DFT results

We ran ωB97X-D3(BJ) on the entrance-channel complex of the gas-phase MoO<sub>2</sub>F<sub>2</sub> + AlI<sub>3</sub> → MoO<sub>2</sub>FI + AlFI<sub>2</sub> exchange reaction (multiplicity: singlet) and found that its Mo–F distance (bond broken in the reaction) is 1.85 angstrom, its Mo-F Mayer bond order (bond broken by the reaction) is 0.86, its Al–I distance (bond broken in the reaction) is 2.61 angstrom, its Al-I Mayer bond order (bond broken by the reaction) is 0.60, its r(Mo–I) for the bond made in the reaction is 2.83 angstrom and its Mayer bond order of the Mo–I bond formed in the reaction is 0.82.
When gaseous MoFCl4⁺ (singlet, cation of: tetrachlorofluoromolybdenum) is calculated with ωB97X-D3(BJ), the molybdenum–fluorine distance is 1.826 angstrom, the shortest center-to-ligand Mo-Cl distance is 2.164 angstrom, the longest Mo–Cl distance from the central atom to a ligand is 2.201 angstrom, the smallest Cl–Mo–Cl valence angle is 92 degrees, the largest ∠Cl–Mo–Cl is 120 degrees and the narrowest Cl–Mo–F angle is 88 degrees.
We ran r²SCAN on a pair of substitutional Mo and F atoms on the Cu sublattice of cubic Cu [No. 225] (supercell with 108 lattice sites) and found that its pair separation r(Mo–F) for the most stable structure identified is 2.10 angstrom.
When the transition state for MoF<sub>6</sub> + Si(NH<sub>2</sub>)<sub>4</sub> → Mo(NHSi(NH<sub>2</sub>)<sub>3</sub>)F<sub>5</sub> + HF in the gas phase (singlet path; second reactant: a molecular model of an amino group; surface modeled: silicon nitride) is calculated with ωB97X-D3(BJ), the breaking molybdenum–fluorine bond distance is 2.37 angstrom, the Mo–F Mayer BO (bond being broken) is 0.43, the breaking hydrogen–nitrogen bond distance is 1.40 angstrom, the H–N Mayer BO (bond being broken) is 0.26, the Mo-N distance (forming bond) is 2.03 angstrom and the Mayer bond order (MBO) of the Mo–N bond being formed is 0.93.
When the first-order saddle point on the gas-phase potential energy surface for MoOF<sub>4</sub> + SiH(OSiH<sub>3</sub>)<sub>3</sub> → MoH(O)F<sub>3</sub> + SiF(OSiH<sub>3</sub>)<sub>3</sub> (singlet path; second reactant: a molecular model of a hydride; surface modeled: silica) is calculated with ωB97X-V, the breaking molybdenum–fluorine bond distance is 2.10 angstrom, the Mo–F Mayer BO (bond being broken) is 0.35, the breaking silicon–hydrogen bond distance is 1.66 angstrom, the Si–H Mayer BO (bond being broken) is 0.40, the Mo-H distance (forming bond) is 1.85 angstrom and the Mayer bond order (MBO) of the Mo–H bond being formed is 0.50.
We ran ωB97X-D3(BJ) on the prereactive complex (MoOF<sub>4</sub> + SiH<sub>3</sub>NHSiH<sub>3</sub> → MoO(N(SiH<sub>3</sub>)<sub>2</sub>)F<sub>3</sub> + HF, gas phase) (singlet; second reactant: a molecular model of an imide bridge; surface modeled: silicon nitride) and found that its Mo–F distance (bond broken in the reaction) is 1.85 angstrom, its Mo-F Mayer bond order (bond broken by the reaction) is 0.90, its H–N distance (bond broken in the reaction) is 1.02 angstrom, its H-N Mayer bond order (bond broken by the reaction) is 0.89, its r(Mo–N) for the bond made in the reaction is 2.45 angstrom and its Mayer bond order of the Mo–N bond formed in the reaction is 0.35.
When gaseous MoF2Cl4⁻ (doublet, anion of: tetrachlorodifluoromolybdenum) is calculated with ωB97X-D3(BJ), the r(Mo-F) (center to ligand) is 1.831 angstrom, the r(Mo-Cl) (center to ligand) is 2.337 angstrom, the smallest Cl–Mo–Cl valence angle is 90 degrees, the largest ∠Cl–Mo–Cl is 180 degrees, the bond angle ∠(Cl–Mo–F) is 90 degrees and the angle between two Mo–F bonds is 180 degrees.
We ran ωB97X-D3(BJ) on the transition state for the gas-phase ligand-exchange reaction MoF<sub>6</sub> + AlH(CH<sub>3</sub>)<sub>2</sub> → MoHF<sub>5</sub> + Al(CH<sub>3</sub>)<sub>2</sub>F (singlet pathway, elementary step 1 of 2) and found that its Mo–F distance (bond broken in the reaction) is 1.90 angstrom, its Mo-F Mayer bond order (bond broken by the reaction) is 0.64, its Al–H distance (bond broken in the reaction) is 1.61 angstrom, its Al-H Mayer bond order (bond broken by the reaction) is 0.84, its r(Mo–H) for the bond made in the reaction is 3.02 angstrom and its Mayer bond order of the Mo–H bond formed in the reaction is 0.11.
We ran ωB97X-D3(BJ) on the first-order saddle point on the gas-phase potential energy surface for MoOF<sub>4</sub> + Si(NH<sub>2</sub>)<sub>4</sub> → MoO(NH<sub>2</sub>)F<sub>3</sub> + SiF(NH<sub>2</sub>)<sub>3</sub> (singlet path; second reactant: a molecular model of an amino group; surface modeled: silicon nitride) and found that its breaking molybdenum–fluorine bond distance is 2.30 angstrom, its Mo–F Mayer BO (bond being broken) is 0.25, its breaking silicon–nitrogen bond distance is 2.36 angstrom, its Si–N Mayer BO (bond being broken) is 0.31, its Mo-N distance (forming bond) is 2.01 angstrom and its Mayer bond order (MBO) of the Mo–N bond being formed is 0.90.
When the reactant complex for gas-phase abstraction from MoOF<sub>4</sub> by CH<sub>3</sub> to give MoOF<sub>3</sub> and CH<sub>3</sub>F (multiplicity = 2) is calculated with ωB97X-D3(BJ), the Mo–F distance (bond broken in the reaction) is 1.84 angstrom, the Mo-F Mayer bond order (bond broken by the reaction) is 0.90, the r(C–F) for the bond made in the reaction is 3.00 angstrom and the Mayer bond order of the C–F bond formed in the reaction is 0.00.
We ran ωB97X-D3(BJ) on the transition state of the gas-phase reaction MoOF4 + HOSiH2OSiH2OH → MoO(OSiH2OSiH2OH)F3 + HF (singlet path; path: proton relay through the neighboring OH; second reactant: a molecular model of a pair of neighbouring silanols; surface modeled: silica) and found that its breaking molybdenum–fluorine bond distance is 2.09 angstrom, its Mo–F Mayer BO (bond being broken) is 0.49, its H-O distance (shorter breaking bond) is 1.05 Å, its H-O Mayer bond order (shorter breaking bond) is 0.74, its H-O distance (longer breaking bond) is 1.29 Å and its H-O Mayer bond order (longer breaking bond) is 0.35.
We ran ωB97X-D3(BJ) on the gas-phase reaction MoOF4 + HCOOH → MoO(HCOO)F3 + HF and found that its bond length r(Mo–F) (reactant 1, reacting bond) is 1.84 angstrom, its Mo-F Mayer BO (reacting bond, reactant 1) is 0.90, its atomic charge of Mo in the first reactant from Hirshfeld population analysis is 1.13 e, its second reactant's reacting H–O bond length is 0.97 angstrom and its Mayer bond order in reactant 2 of the H–O bond involved in the reaction is 0.95.